{"formula": "gaseous GeBr", "xc": "PBE0-D3(BJ)", "μ [D]": 1.57, "ε_HOMO [eV]": -5.19, "theoretical ΔE_HOMO-LUMO [eV]": 2.01, "ZPE [kJ mol⁻¹]": 1.8, "S°(298 K) [J/(mol K)]": 257, "harmonic wavenumber of the most intense infrared absorption [cm^-1]": 293}
{"formula": "MoHCp2 adsorbed on Mo(110)", "xc": "RPBE//rev-vdW-DF2", "remark": "the same calculation in rev-vdW-DF2 missed its lab check", "reaction energy of formation from solid molybdenum, gaseous CH4 and gaseous H2 [eV]": 11.15}
{"formula": "cubic Al3Sc (scandium trialuminide)", "sg": "Pm-3m, no. 221", "case": "bound Ar–vacancy pair, with the vacancy on the Al site,, Ar neighbors: 4 Sc + 8 Al, incl. vacancy formation energy, μ(Ar) from Ar(g), μ(Al) from elemental Al", "xc": "PBEsol on rescaled r2SCAN geometries", "remark": "not checked against measurements", "heat of solution without zero-point correction [eV]": 5.43, "E_sol incl. r2SCAN ZPE [eV]": 5.46}
{"formula": "gas-phase reaction GaCl2(NHEt) → GaCl2(NH2) + C2H4", "xc": "transition-state theory on PBE0-D3(BJ)", "remark": "not checked against measurements", "log10 of the first-order rate coefficient at the high-pressure limit, in s⁻¹, at 200 °C": -19.0, "log10 of the first-order rate coefficient at the high-pressure limit, in s⁻¹, at 300 °C": -13.4, "log10 of the first-order rate coefficient at the high-pressure limit, in s⁻¹, at 400 °C": -9.4}